formula  system  functional  result
reaction Ru(C6H6)(chd)* → Ru(cyclo[CCHCHCHCHCH])(chd)* + H* on Ru(0001) precovered with 5.0 O per nm²  1.59 nm² cell, chd: 1,3-cyclohexadiene  rev-vdW-DF2  C–H distance in the transition state, breaking bond 1.56 Å; absolute value of the transition-state imaginary frequency, frozen slab 818 1/cm; net charge on the adsorbate at the saddle point (Bader partitioning) 0.05 e; ZPE correction to Ea,fwd -0.16 eV
reaction Rh(chd)* + O* → Rh(cyclo[CH2CHCHCHCHCH])* + OH* on Rh(211)  chd: 1,3-cyclohexadiene  rev-vdW-DF2  C–H distance in the transition state, breaking bond 1.34 Å; length of the forming H-O bond in the transition state 1.26 Å; absolute value of the transition-state imaginary frequency, frozen slab 1417 1/cm; net charge on the adsorbate at the saddle point (Bader partitioning) -0.37 e; ZPE correction to Ea,fwd -0.09 eV
CH₂CHCHC* → CHCHCHC* + H* on Mo(110)  -  rev-vdW-DF2  C–H distance in the transition state, breaking bond 1.55 Å; absolute value of the transition-state imaginary frequency, frozen slab 1013 1/cm; net charge on the adsorbate at the saddle point (Bader partitioning) -1.69 e; ZPE correction to Ea,fwd -0.13 eV
step in which adsorbed CCH₂CH₂CHCCH₂CHC and adsorbed O react to give adsorbed CCH₂CH₂CCCH₂CHC and adsorbed OH on Ir(211)  -  rev-vdW-DF2  C–H distance in the transition state, breaking bond 1.38 Å; length of the forming H-O bond in the transition state 1.30 Å; absolute value of the transition-state imaginary frequency, frozen slab 1603 1/cm; net charge on the adsorbate at the saddle point (Bader partitioning) -1.38 e; ZPE correction to Ea,fwd -0.17 eV